Simulation summary

K2CuP in Cmcm, Ni substituting for Cu, 1 in 8 by r2SCAN → total magnetization of the cell 1 μ_B, highest spin moment of any atom 0.764 μ_B
cesium vanadium selenide (CsVSe₃) in C222₁, (1 1 0) face, 6.5 Å thick layer by HISS → VBM depth below vacuum 4.3 eV
LuCd, (110) film, about 13 Å thick, with Pd for the outermost Cd by HISS+SOC → theoretical E_gap 0.0 eV
Ba2MgP2 in Cmc21, (100) surface, 8.9 Å film by HISS → VBM depth below vacuum 3.6 eV
LiNbO3-type zinc metastannate in R3c, H substituting for O, 1/24 substitution by HSE06 → theoretical widest DOS gap near the Fermi level EF 3.215 eV, theoretical gap between the highest occupied and lowest unoccupied levels 0.000 eV; vs measured: undoped ZnSnO3 (R3c): band gap = 3.4 eV
calcium zinc antimonide (Ca₅Zn₂Sb) in Fmmm, neutral Ca vacancy (14-fold site), 32-atom cell, chemical potentials of the pure elements by r2SCAN → defect formation energy 0.8 eV
B2 MnPd in Pm3̄m, Ni substituting for Pd, 1/16 substitution by LDA (remark: doubtful: it includes the strain energy of another functional's geometry) → ΔE_sub 0.4 eV
Be6NiZn in R-3m by r²SCAN+rVV10 → volume 9 Å³/atom
Cu₂NiAsS₄ in I4̄2m, (1 0 0) face, 13.0 Å thick layer by HISS → theoretical E_gap 0.0 eV
titanium telluride (TiTe₅) in Cmcm, two-dimensional crystal, 2 ML by HISS (remark: doubtful) → work function φ 4.4 eV
hafnium titanium sulfide (Hf₂TiS₆), two-dimensional crystal by mBEEF → VBM depth below vacuum 6.8 eV
Ca₂Cu₄Si₃P in P4mm, neutral Si vacancy (site 1 of 3), 30-atom supercell by r²SCAN+D3(BJ) → density of states within about 0.4 eV of the Fermi energy 0.267 states/eV per atom
HfZr3NbN5 in R3m by rev-vdW-DF2 → density of states within about 0.4 eV of the Fermi energy 0.333 states/eV per atom
scandium gallium aluminum nitride (Sc₃Ga₂Al₃N₈) in P3m1, Zn substituting for Ga (site 2 of 2), 1/6 substitution by LDA (remark: doubtful: the moment doesn't fit the electron count, so bands are partly filled on this k-mesh) → total magnetization of the cell 0.730 μ_B, highest spin moment of any atom 0.139 μ_B
intermetallic Y₂ZrIr₃ in P6₃/mmc, (101̄0) face, 4.9 Å thick layer by HSE06 → work function φ 3.2 eV
intermetallic Ca₃Y in P4/nmm, neutral Ca vacancy (site 2 of 3), 32-atom supercell by r²SCAN+SOC → density of states within about 0.4 eV of the Fermi energy 1.208 states/eV per atom